1. Hf(NH3) on the Hf/N-terminated (100) surface of HfN: rev-vdW-DF2 (remark: the program warned about an electronic state) shortest Hf–N bond length between adsorbate and surface 2.11 Å, shortest bond from adsorbate Hf to surface Hf 3.07 Å, d_Hf–N of the adsorbed species 2.36 Å, d_N–H of the adsorbed species 1.03 Å
2. Hf(NMe2)4 adsorbed on amorphous Si3N4 with 4.3 NH2 and 4.3 NH per nm², coverage 0.86 per nm², intact: r2SCAN+rVV10 (remark: one small patch, and a learned potential made the glass; the surface is metastable, as it has a lower form; a bond of the surface opens) shortest bond from adsorbate Hf to surface N 2.33 Å, shortest bond from adsorbate N to surface Si 1.83 Å, largest change in Hf-N bond length on adsorption 0.329 Å, largest change in C-N bond length on adsorption 0.038 Å, largest change in C-H bond length on adsorption -0.013 Å
3. HfCl4/θ-TaN(0001) with a full monolayer of NH on the next-layer N positions, coverage 1.12 × 10¹⁴ cm⁻², molecular state: vdW-DF2 (remark: an idealized termination) shortest bond from adsorbate Hf to surface N 2.38 Å
4. Hf(NMe2)4 adsorbed on bare GaN(10-10), coverage 0.55 per nm², intact: r2SCAN+rVV10 shortest bond from adsorbate Hf to surface N 2.15 Å, shortest bond from adsorbate N to surface Ga 1.97 Å, largest change in Hf-N bond length on adsorption 0.336 Å, largest change in C-N bond length on adsorption 0.037 Å
5. HfBr4 on clean TiN(100), coverage 0.86 × 10¹⁴ cm⁻², molecular state: rev-vdW-DF2 shortest bond from adsorbate Hf to surface N 2.04 Å
6. HfCl4 adsorbed on AlN(10-10), with one NH2 on each top Al and one H on each top N, coverage 1.08 per nm², intact: r2SCAN+rVV10 shortest bond from adsorbate Hf to surface N 2.33 Å, d_min(H···Cl) for N-H···Cl hydrogen bonds donated by the surface 2.42 Å, largest change in Hf-Cl bond length on adsorption 0.138 Å
7. HfCl4 adsorbed on Si(100)-(2×1), with one NH2 and one H on each dimer, and every NH2 on the same side of the row, coverage 0.85 per nm², intact: r2SCAN+rVV10 shortest bond from adsorbate Hf to surface N 2.41 Å, largest change in Hf-Cl bond length on adsorption 0.119 Å